Calculated properties

* K on InAlP2(110): r2SCAN with HSE06 band edges (remark: this method failed a lab check: a barrier's change between two contacts on one III–V crystal; this method failed a lab check: a barrier's change between two nitrides or other such compounds on Si or Ge) barrier height Φ_Bn 1.21 eV, barrier height Φ_Bp 1.02 eV
* half-Heusler TmNiSb(100) grown on cubic FeSi(100), lattice match 2: r2SCAN+rVV10 separation work 3.42 J m⁻², minimum atom–atom distance between film and substrate 2.20 Å, interface dipole Δ -0.836 eV
* tetragonal CdGeAs2(101) deposited on zinc-blende BN(110): r2SCAN+rVV10 with HSE06 band edges valence-band edge of the film above that of the substrate 2.54 eV, conduction-band edge of the film above that of the substrate -2.80 eV
* Hf3Co2Zn3 in #63: r2SCAN atomic volume 15.9 Å³/atom